compound, space group, case, functional, intraband plasma frequency ωp calculated within DMFT [eV], plasma edge (DMFT) [eV], real part of the relative permittivity at 1064 nm from dynamical mean-field theory, DMFT ε2 at 1064 nm
cubic SrMoO3, Pm-3m, "u: 2.4, j: 0.0, wavelength: 1064", PBEsol+DMFT, 4.70, 2.05, -11.8, 2
cubic perovskite NbSrO3, No. 221, "u: 2.9, j: 0.27, wavelength: 1064", PBEsol+DMFT, 4.26, 1.91, -9, 1.6